Calculations on a single ruthenium adatom on Ru(0001) under a 3% biaxial tensile strain with r2SCAN+rVV10 yield a d_min(adatom–Ru) at the saddle point of the lowest-energy hopping path of 2.30 Å, an adatom height at the transition state of the easiest hop, relative to the clean surface's outermost atom of 1.63 Å, a q_Bader(TS), lowest-barrier hop of -0.05 e and an adatom local spin magnetic moment, magnitude, by Hirshfeld analysis at the saddle of the minimum-barrier hop of 1.36 μ_B.